Crystal & Symmetry & System & Functional & Remark & E_surf [J/m²] \\
\hline
SrRh2P2 (0 0 1) & I4/mmm & - & DFT-r2SCAN & - & 0.77 \\
low-temperature Mn4Al11 (1 0 -2) & - & - & DFT-r2SCAN & - & 1.54 \\
Tb2Pt9Ge3 (1 0 0) & C2/c & - & DFT-r2SCAN & - & 1.42 \\
MnFe14Al (0 1 1) & Cmmm & - & DFT-r2SCAN & - & 2.24 \\
MnGe2Se4 (2 1 1) & Pnma & - & DFT-r2SCAN & may be polar & 0.30 \\
Pd4Se (2 0 1) & P-42_1c & - & DFT-r2SCAN & - & 1.20 \\
FeMo17N36 (1 1 1) & Cm & - & DFT-r2SCAN & - & 2.21 \\
CuAuInGaSe4 (1 2 1) & I-4 & - & r2SCAN+rVV10 & - & 0.50 \\
Mg3CdGa8Sn4N16 (1 0 0) & I-4m2 & - & DFT-r2SCAN & - & 1.95 \\
In2AlP3 (1 0 1) & I-4m2 & - & r2SCAN+rVV10 & may be polar & 1.21 \\
Nb3B3C & Cmcm & (010) surface & DFT-r2SCAN & - & 2.32 \\
Hf2Ga2Al (1 3 1) & Fdd2 & - & DFT-r2SCAN & - & 1.93 \\
hexagonal ZrO & P-62m & (11-22) surface & DFT-PBEsol & - & 1.80 \\
SmMn6Sn6 (10-11) & P6/mmm & - & RPBE & - & 0.87 \\
Ta6Mo5Fe (1 2 3) & Immm & - & DFT-r2SCAN & - & 2.85 \\
Ba3SnO5 (1 0 0) & Amm2 & - & DFT-r2SCAN & - & 0.53 \\
Mn3Co4Al (1 0 5) & I4/mmm & - & DFT-r2SCAN & - & 2.53 \\
ordered Zr0.2Ti0.8Be (1 0 1) & P4/mmm & - & r2SCAN+rVV10 & - & 2.83 \\
Mn3Ga2Al2 (1 0 -1) & C2/m & - & DFT-r2SCAN & - & 1.39 \\
AgPd5Se8 & F-43m & (210) surface & DFT-r2SCAN & - & 0.55 \\
double perovskite Sr2YSbO6 (1 1 1) & - & - & DFT-r2SCAN & - & 1.34 \\
sulvanite-type Cu3VTe4 (1 0 0) & - & - & DFT-r2SCAN & - & 0.43 \\
InSnS3 (0001) & P-31m & - & r2SCAN+rVV10 & - & 0.12 \\
Y16Mo15O48Se & P-1 & (102) surface & r2SCAN+U & - & 1.43 \\